| Formula | Symmetry | Functional | Formation energy from the elements [eV/atom] |
|---|---|---|---|
| tin zirconium fluoride (SnZrF₆) | No. 225 | GGA-PBEsol | -3.18 |
| ZnAg₂SiS₂TeSe | No. 8 | GGA-PBEsol | -0.32 |
| Al₄P₃Bi | No. 160 | r²SCAN | -0.46 |
| KNa3Te2 | P-4m2 | GGA-PBEsol | -0.90 |
| Si₃C | No. 186 | rev-vdW-DF2 | 0.29 |
| Ga₃In₂N₃As₂ | No. 160 | HSE | 0.01 |
| Cu₂STe | No. 122 | GGA-PBEsol | -0.11 |
| intermetallic Mo₆SnPt | No. 200 | optB88-vdW | 0.02 |
| NiAuTe | P4/nmm | MACE-MPA-0 (machine-learned potential) | -0.03 |
| ZnHg₂PbTe₂S₂ | No. 25 | r²SCAN | -0.30 |
| Ba4BiP3O10 | P1 | SevenNet-0+D3(BJ) (machine-learned potential) | -2.40 |
| Ga₄SeTe₅ | No. 166 | rVV10 | -0.17 |